Computed values

Task: estimate the PBEsol ΔSCF on HSE06 geometries result for a Zr atom (bonded to 6 O at 2.02 to 2.32 Å; 2.2 Å from the defect's centre; 6.3 Å into the orthorhombic Hf0.5Zr0.5O2 from the interface) at an O vacancy (charge 0; 4.5 Å into the orthorhombic Hf0.5Zr0.5O2 from the interface) in a stack of (100)-oriented orthorhombic Hf0.5Zr0.5O2 on amorphous SiO2 (remark: atoms' shifts narrowly missed their lab check; one small model of the interface; the alloy is an ordered stand-in).
Answer: Zr 3d core-level binding energy shift, referenced to the mean line inside orthorhombic Hf0.5Zr0.5O2 without the defect -0.74 eV, initial-state (ground-state) contribution to the Zr 3d CLS vs. the mean line in pristine orthorhombic Hf0.5Zr0.5O2 -0.23 eV and final-state relaxation contribution to the Zr 3d binding energy shift relative to the average for atoms inside pristine orthorhombic Hf0.5Zr0.5O2 -0.51 eV